DFT results

compound	space group	case	method	remark	work function [eV]
Fe5GaAl4	P4/mmm	(110) surface, 8.1 Å film	r2SCAN	doubtful	4.67